| formula | space group | case | method | remark | directional harmonic mean hole mass ⟨1/m<sub>h</sub>*⟩⁻¹ [m_0] |
|---|---|---|---|---|---|
| monoclinic C<sub>3</sub>H<sub>6</sub>CrN<sub>2</sub>O<sub>6</sub> | P2<sub>1</sub>/m, No. 11 | - | SG4 | doubtful | 5.551 |
| InGa3Al2N6 | R3 | - | PBEsol+D3 | - | 0.532 |
| cubic Rb<sub>2</sub>CaHgF<sub>6</sub> | Fm-3m, No. 225 | - | rMS-RPBEl | - | 1.824 |
| tetragonal Na<sub>2</sub>SnBrI<sub>3</sub> | I4mm, No. 107 | at a pressure of 3 GPa | vdW-DF-C09 | - | 0.056 |